Calculated properties

1. ScCu4In in F-43m: DFT-r2SCAN number of electrons in occupied 3d states per Sc atom 1.9, scandium 3d band centre (filled states only, Fermi level at zero) -2.52 eV, number of electrons in occupied 3d states per Cu atom 9.7, copper 3d band centre (filled states only, Fermi level at zero) -3.25 eV, number of electrons in occupied 5s states per In atom 1.2, indium 5s band centre (filled states only, Fermi level at zero) -6.43 eV
2. V2WCr2 in Cmcm: DFT-r2SCAN number of electrons in occupied 3d states per V atom 3.9, vanadium 3d band centre (filled states only, Fermi level at zero) -1.56 eV, number of electrons in occupied 5d states per W atom 5.0, tungsten 5d band centre (filled states only, Fermi level at zero) -2.57 eV, number of electrons in occupied 3d states per Cr atom 5.2, chromium 3d band centre (filled states only, Fermi level at zero) -1.71 eV